First-principles data

Crystal; Symmetry; Case; Theory; Remark; Result; experiment
BiSbSe3; -; sheet; HSEsol; -; calculated minimum direct band gap 1.449 eV; -
RhCo2Ni; Pmm2, orthorhombic; uniaxial strain ε = -1.2% along [010]; DFT-PBE; -; calculated Eg 0.00 eV; -
InTaSe4; P-6m2, hexagonal; -; r2SCAN+D3(BJ); -; "cell length a 3.538 Å; unit cell dimension c 13.23 Å; D_calc 7.081 g/cc; mean nearest-neighbour (NN) spacing 2.671 Å"; -
SnSi2O6; C222, orthorhombic; -; vdW-DF2; doubtful: it includes the strain energy of another functional's geometry; enthalpy of formation -2.27 eV/atom; -
antifluorite Mg2Ge; -; same cell size and shape as Mg2Si; DFT-r2SCAN; -; "Voigt–Reuss–Hill shear modulus 51.04 GPa; Hill-averaged Young's modulus 118.8 GPa; c11 128.7 GPa; c12 24.00 GPa; c44 50.20 GPa"; unstrained Mg2Ge (Fm-3m): shear modulus = 46.8 GPa (Voigt average from measured stiffnesses), C11 = 118 GPa (single crystal, 298 K, adiabatic), C12 = 23 GPa (single crystal, 298 K, adiabatic), C44 = 47 GPa (single crystal, 298 K, adiabatic)
Cu2CdSnO4; P-3m1, trigonal; -; PBE+D3(BJ); doubtful: it includes the strain energy of another functional's geometry; enthalpy of formation -0.77 eV/atom; -
Ni4AgCuBi2; Pm, monoclinic; -; AM05; -; near-Fermi-level density of states (DOS, window half-width ≈ 0.2 eV) 0.746 states/eV per atom; -
Ta2ReMoP4; P3m1, trigonal; -; rSCAN; -; near-Fermi-level density of states (DOS, window half-width ≈ 0.2 eV) 0.400 states/eV per atom; -
CdZn3SSe3; R3m, rhombohedral; uniaxial strain ε = -1% along [1-100]; DFT-PBEsol; -; calculated Eg 1.01 eV; -
demicheleite-(Br) (BiSBr); -; -; rVV10; -; electron effective mass 0.37 m0; -
CaTi2GeO6; Fm-3m, cubic; same cell size and shape as CaTi2SnO6; DFT (LDA); doubtful; harmonic mean of the directional hole effective masses 1.266 m0; -
Ti4CN3; Cmmm; +1.2% uniaxial strain along [001]; DFT-PBE; -; "near-Fermi-level density of states (DOS, window half-width ≈ 0.2 eV) 0.383 states/eV per atom; strain energy 1.901 meV per atom; uniaxial stress σ (positive in tension) 5.338 GPa"; -